## InAl2PAs2 (Imm2, no. 44)
PBEsol results
lowest optical phonon frequency at Γ (imaginary shown as negative): 74.88 cm⁻¹
isotropic average of the lattice thermal conductivity tensor at room temperature: 22.64 W/(m K)
isotropic average of the lattice thermal conductivity tensor at room temperature in the absence of isotopic disorder: 22.69 W/(m K)

## CsCl-type ruthenium aluminide, +1.5% biaxial strain parallel to (110), zero out-of-plane strain
LDA results
remark: without LO-TO splitting
highest optical phonon frequency at Γ: 317 cm⁻¹

## Ga2Si2O7 (C2/m, no. 12)
TM results
enthalpy of formation: -2.42 eV per atom

## In4PAs2Sb (I-42m)
PBEsol results
remark: without LO-TO splitting
highest optical phonon frequency at Γ: 305 cm⁻¹

## TiTaSb (I4/mmm, no. 139), [001], [110] shear strain component = +5.4%
HSE06 results
remark: without LO-TO splitting
highest optical phonon frequency at Γ: 253 cm⁻¹

## Ti2Bi (I4/mmm, no. 139), under biaxial strain of +1% in the (100) plane
r²SCAN results
lowest optical phonon frequency at Γ (imaginary shown as negative): 70.69 cm⁻¹

## CdHg2SSe2 (Cmc21, no. 36)
PET-OMat-S (machine-learned potential) results
polycrystalline shear modulus in the Voigt-Reuss-Hill approximation: 14.96 GPa
Young's modulus (Voigt–Reuss–Hill average): 40.40 GPa
polycrystalline Poisson's ratio ν (Hill average): 0.351
vL (polycrystal): 3.123 km s⁻¹
shear sound speed (polycrystalline): 1.498 km s⁻¹
θD from elastic constants: 162.8 K

## Ba2CrSbO6 (Fm-3m)
PBEsol results
net magnetization: 0.30 μ_B/atom

## Ta8AlGaGe2 (P422, no. 89), under biaxial strain of -1.2% in the (001) plane
PET-OMAD-S (machine-learned potential) results
V/N: 16.3 Å3/atom

## CuHg2GaSe3S (P1, no. 1)
PET-OMAD-S (machine-learned potential) results
polycrystalline shear modulus in the Voigt-Reuss-Hill approximation: 19.47 GPa
Young's modulus (Voigt–Reuss–Hill average): 52.68 GPa
max. Γ phonon freq. (computed cell): 317.1 cm⁻¹
formation energy referenced to the I-4 phases of CuHg2GaSe4 and CuHg2GaS4: 1.960 meV atom⁻¹
polycrystalline Poisson's ratio ν (Hill average): 0.353
vL (polycrystal): 3.504 km s⁻¹

## Cu4Ag4Ge (I4/mmm)
MACE-MPA-0 (machine-learned potential) results
lowest optical phonon frequency at Γ (imaginary shown as negative): 61.69 cm⁻¹

## WCoPt (Imm2), +2% uniaxial strain along [010], other dimensions held
PBEsol results
lowest optical phonon frequency at Γ (imaginary shown as negative): 116.8 cm⁻¹

## KSeBiS (Cm, no. 8)
LDA results
V/N: 29.1 Å3/atom

## B2NP (P3m1, no. 156)
GFN1-xTB (tight binding) results
orientationally averaged effective hole mass (harmonic average): 0.366 m0
polycrystalline shear modulus in the Voigt-Reuss-Hill approximation: 174.3 GPa
Young's modulus (Voigt–Reuss–Hill average): 412.7 GPa
C11: 435.2 GPa
C12: 85.18 GPa

## vacancy-ordered double perovskite Cs2SnBr6 (Fm-3m)
PET-OMat-S (machine-learned potential) results
V/N: 39.8 Å3/atom

## Cu5Sn (C2/m, no. 12), using the Pt5Sn cell parameters
PET-OMat-S (machine-learned potential) results
remark: doubtful: it relaxed to a cell whose proportions differ from the given one's by over 8%
lowest optical phonon frequency at Γ (imaginary shown as negative): 27.00 cm⁻¹

## InAlSb2 (I-42d, no. 122)
PBEsol+D3 results
remark: doubtful: it includes the strain energy of another functional's geometry
relative total energy (P-4m2 phase taken as zero): -10.27 meV atom⁻¹

## PtSiO3 (C2/m, no. 12)
SCAN+rVV10 results
conduction-band effective mass: 1.13 m0

## HfSn2S6 (P-31m, no. 162)
DD-RSH-CAM results
calculated Eg^dir: 2.005 eV

## Hf6N2O (P-31m, no. 162), using the Ti6N2O cell parameters
rMS-RPBEl results
density of states N(E) averaged over approximately EF ± 0.2 eV: 0.626 states/eV per atom

## vacancy-ordered double perovskite rubidium hexachlorozirconate (Fm-3m, no. 225)
HSE06 results
calculated VBM–CBM gap: 5.03 eV

## Nb5Pd (Cmmm, no. 65)
r2SCAN+D3(BJ) results
V/N: 17.1 Å3/atom

## NaIBr2 (P63/mmc, no. 194)
LDA results
C44: -2.45 GPa

## SrMgC2O6 (R-3), +2% biaxial strain in the (0001) plane, other dimensions held
PBEsol results
lowest optical phonon frequency at Γ (imaginary shown as negative): 96.10 cm⁻¹
orientationally averaged electronic relative permittivity εr,∞: 2.744
directionally averaged long-wavelength refractive index: 1.656
optical birefringence (extraordinary minus ordinary): -0.188